Calculated properties

Task: estimate the RPA@r2SCAN result for Li2NbVS4 [P-6m2] (remark: doubtful: it includes the strain energy of another functional's geometry).
Answer: E_form -1.5 eV/atom

Q: What does MS-PBEl give for Cd3Zn5Te8 [R3m]?
A: The calculated band gap is 0.9 eV.